Simulation summary

crystal, space group, case, theory, remark, isotropic ⁹⁹Tc hyperfine coupling a [MHz], axial ⁹⁹Tc hyperfine coupling b (A∥ = a + 2b) [MHz]
monoclinic HfO₂, #14, "Tc dopant on a Hf site, charge -2, spin 1/2, about C1 symmetry, nucleus: Tc with 6 O at 2.07 to 2.33 Å, part of the defect and with the most spin", hybrid DFT (HSE06), "transition-metal guests' couplings missed their lab check; the orbital term is left out, and may be large", -367, 97.7
zinc-blende GaP, F-43m, "Tc on Ga's site, charge -1, spin 1/2, about C3v symmetry, nucleus: Tc with 4 P at 2.29 to 2.33 Å, part of the defect and with the most spin", PBEsol on HSE06 geometries, "transition-metal guests' couplings missed their lab check; the orbital term is left out, and may be large", -42.5, 91.4
4H-SiC, -, "technetium substitutional on silicon (TcSi), 4H polytype, charge +1, spin 1, on the quasi-cubic site of Si, about C3v symmetry, nucleus: Tc with 4 C at 1.97 to 1.99 Å, part of the defect and with the most spin", r²SCAN on HSE06 geometries, "transition-metal guests' couplings missed their lab check; the orbital term is left out, and may be large", -216, 8.48
MgO (magnesium oxide), Fm-3m, "technetium substitutional on magnesium (TcMg), charge +3, spin 1, about D4h symmetry, nucleus: Tc with 6 O at 1.93 to 2.01 Å, part of the defect and with the most spin", DD-PBE0 on HSE06 geometries, "transition-metal guests' couplings missed their lab check; the orbital term is left out, and may be large", -376, 69.9